Calculated properties

formula & symmetry & case & method & remark & result \\
\hline
cryolite-type LuNa3F6 & P2_1/c & - & PBE & doubtful: it includes the strain energy of another functional's geometry & formation energy from the elements -3.23 eV atom⁻¹ \\
ordered PbZr0.5Ti0.5O3 & Pmm2 & initial symmetry Pmm2 & PBEsol+U & - & average volume per atom 13.6 Å³/atom \\
SrPbZr2O6 & I-42m & - & r2SCAN & - & average volume per atom 14.0 Å³/atom \\
ZrBr4 & P2/c & - & r2SCAN+D3(BJ) & doubtful & directionally averaged hole effective mass (harmonic mean) 1.265 m_0 \\
half-Heusler PdYSb & F-43m & - & r2SCAN & - & calculated energy band gap 0.30 eV \\
SiS2 & - & atomically thin sheet & HSEsol & - & ionization energy 6.23 eV \\
D022 TaAl3 & I4/mmm & on the lattice of TaGa3 & TPSS & - & electronic DOS in a window of about ±0.2 eV centered on the Fermi energy 0.158 states/eV per atom; Fermi velocity averaged over the Fermi surface 3.634 10⁵ m/s \\
Nb3WS4Se4 & - & sheet, +3% uniaxial strain in its plane, at right angles to a shortest lattice vector, other dimensions held & GFN1-xTB (tight binding) & - & calculated energy band gap 0.00 eV \\